{"compound": "MgN6Si3Zn2", "space_group": "P31m", "method": "DFT (PBEsol)", "remark": "doubtful: it includes the strain energy of another functional's geometry", "formation enthalpy [eV atom⁻¹]": -0.68}
{"compound": "BiNbO8Si2", "space_group": "I-4m2", "method": "DFT (r2SCAN)", "formation enthalpy [eV atom⁻¹]": -2.54}
{"compound": "Mo3SeTe5", "system": "2D sheet", "method": "PW91", "remark": "doubtful: it includes the strain energy of another functional's geometry", "formation enthalpy [eV atom⁻¹]": -0.32}
{"compound": "Si6VW2", "space_group": "Fmmm", "method": "RPBE", "remark": "doubtful: it includes the strain energy of another functional's geometry", "formation enthalpy [eV atom⁻¹]": -0.35}
{"compound": "NbSi2Ti", "space_group": "Immm", "method": "vdW-DF2", "remark": "doubtful: it includes the strain energy of another functional's geometry", "formation enthalpy [eV atom⁻¹]": -0.12}
{"compound": "Al2NP", "space_group": "R3m", "method": "DFT (PBEsol)", "formation enthalpy [eV atom⁻¹]": -0.67}
{"compound": "MgO3Os", "space_group": "R-3c", "method": "DFT (PBE)", "formation enthalpy [eV atom⁻¹]": -1.48}
{"compound": "WMoS2Se2", "space_group": "Pm", "method": "r2SCAN+D3(BJ)", "formation enthalpy [eV atom⁻¹]": -0.85}
{"compound": "BiBr", "space_group": "C2/m", "method": "MACE-MPA-0+D3(BJ) (machine-learned potential)", "formation enthalpy [eV atom⁻¹]": -0.68}
{"compound": "AlGaInP3", "space_group": "P3m1", "method": "PBE+D3", "remark": "doubtful: it includes the strain energy of another functional's geometry", "formation enthalpy [eV atom⁻¹]": -0.42}
{"compound": "SbNbSe4", "space_group": "P2/m", "method": "MACE-MPA-0 (machine-learned potential)", "remark": "doubtful: it includes the strain energy of another functional's geometry", "formation enthalpy [eV atom⁻¹]": -0.45}
{"compound": "Cd2HgS3", "space_group": "Cmc21", "method": "PET-OMat-S+D3(BJ) (machine-learned potential)", "formation enthalpy [eV atom⁻¹]": -0.52}
{"compound": "vacancy-ordered double perovskite Cl6Cs2Te", "method": "revPBE+D3", "formation enthalpy [eV atom⁻¹]": -1.61}
{"compound": "ordered Sn0.25Ge0.75O2", "space_group": "P2/m", "method": "revTPSS", "remark": "doubtful: it includes the strain energy of another functional's geometry", "formation enthalpy [eV atom⁻¹]": -1.68}
{"compound": "LaLuTe6", "space_group": "Amm2", "method": "PBE+D3(BJ)", "formation enthalpy [eV atom⁻¹]": -0.97}
{"compound": "WSSe", "space_group": "P-3m1", "method": "PBE+D3(BJ)", "formation enthalpy [eV atom⁻¹]": -0.75}
{"compound": "HfS2Si2Zr", "space_group": "Imma", "method": "PET-OMat-S+D3(BJ) (machine-learned potential)", "formation enthalpy [eV atom⁻¹]": -1.36}
{"compound": "Ge4Hf3Si2", "space_group": "C222", "method": "SCAN", "remark": "doubtful: it includes the strain energy of another functional's geometry", "formation enthalpy [eV atom⁻¹]": -0.46}
{"compound": "W2CrMoO12", "space_group": "Amm2", "method": "DFT (PBEsol)", "formation enthalpy [eV atom⁻¹]": -1.94}
{"compound": "Al3B8Mg", "space_group": "P6/mmm", "method": "PBE+D3(BJ)", "formation enthalpy [eV atom⁻¹]": -0.13}
{"compound": "As4Ga7Sb3", "space_group": "R3", "method": "DFT (PBE)", "formation enthalpy [eV atom⁻¹]": -0.25}
{"compound": "ordered In0.5Ga0.5Se", "space_group": "C2/m", "method": "PET-OMat-S+D3(BJ) (machine-learned potential)", "formation enthalpy [eV atom⁻¹]": -0.48}
{"compound": "AsP2V3", "space_group": "Cmcm", "method": "PET-OMat-S (machine-learned potential)", "formation enthalpy [eV atom⁻¹]": -0.70}
{"compound": "orthorhombic GeN2Zn", "method": "MS2", "remark": "doubtful: it includes the strain energy of another functional's geometry", "formation enthalpy [eV atom⁻¹]": -0.20}